Calculated properties

Crystal, Space group, System, Method, Remark, Result
Zn3InGaO6, R3m, -, r2SCAN, -, heat of formation -1.79 eV/atom
AgAs2F12(001) surface, "P-1, #2", "F termination above F and AsF, from the bulk band edges", HSE06, "The electron affinity lies outside the usual range, so it may be wrong", VBM depth below vacuum 11.77 eV
In3AlSb4, P-43m, "(100) surface, ending in half a plane of In over 2 Sb, from the bulk band edges", HSE06, -, VBM depth below vacuum 4.67 eV
Pd2SbTe2, "P6_3/mmc, #194", -, r2SCAN+rVV10, -, theoretical electronic band gap of a single layer 0.00 eV
rhombohedral holmium oxyfluoride(10-11) surface, -, "F termination above Ho, from the bulk band edges", HSE06, 4f levels left out, electron affinity χ 1.53 eV
Al10ZnO16(11-20) surface, "R3m, #160", a half layer of Al4O8 termination above ZnAl6O8, r2SCAN, -, E_surf 1.90 J m⁻²
barite-type lead(II) sulfate(001) surface, -, 2 O termination above S, r2SCAN, -, half the trace of the surface stress tensor (tensile positive) -0.1 N/m
IrCr2B2(100) surface, "Pnnm, #58", Cr termination above IrB2, r2SCAN, -, E_surf 2.83 J m⁻²
Zr0.95Ce0.05O2, "P2_1/c, #14", chemically disordered alloy, HSE06, -, theoretical band gap Eg 3.95 eV
ZnCu2SiSe2S2, "C2, #5", P-for-Si substitution (PSi), r2SCAN with HSE06 band edges, -, (+/0) level relative to the valence band maximum 1.19 eV; (+/0) level's depth below the conduction band minimum 0.86 eV; (0/-) level relative to the valence band maximum 1.46 eV; (0/-) level's depth below the conduction band minimum 0.59 eV
La8Bi4SbTe3, R-3m, "(10-11) surface, ending in half a plane of Bi2Te2 over 4 La", r2SCAN+rVV10, -, surface energy averaged over both terminations 1.25 J m⁻²; mean tensile surface stress τ (in-plane average) 0.1 N/m
Tm2MgSe4, Fd-3m, "(111) surface, ending in half a plane of Tm over Mg, from the bulk band edges", r2SCAN+rVV10, 4f levels left out, electron affinity χ 3.41 eV
GaP, -, "Mg migration by the vacancy mechanism, zinc-blende, on Ga's site, paired with a vacancy of Ga, charge -4", CCSD(T) embedded in RPA+, "The guest and the vacancy have formal charges of one sign, so they may repel, and be kept together only by the definition; In r2SCAN a form with the empty site further from the guest, or the host further rearranged, lies up to 0.3 eV below the lowest compact form; The r2SCAN search in 216 sites also met a path whose top is at only about 1.8 eV; The region's orbitals weren't clearly set apart from the rest in both structures, so the two regions may not be alike; this method missed its lab check", E_mig for diffusion in three dimensions 2.13 eV
Ba5Mo2N7, P-1, "(111) surface, ending in Ba over Ba, N, N, N, 2 Ba, BaN, N, N and Mo", r2SCAN, "The ionisation energy lies outside the usual range, so it may be wrong", E_surf 0.57 J m⁻²
alpha-quartz silica, "P3_221, #154", C–As defect pair (CO–AsSi), HSE06, As_Si–C_O(+1) can rearrange into a lower defect; As_Si–C_O can rearrange into a lower defect, total magnetization for charge state q = +1 0 μ_B
PdBaTe(0001) surface, "P6_3/mmc, #194", a half layer of Ba termination above PdTe, r2SCAN+rVV10, "The ionisation energy lies outside the usual range, so it may be wrong", outward relaxation of surface Ba atoms relative to the slab center -0.36 Å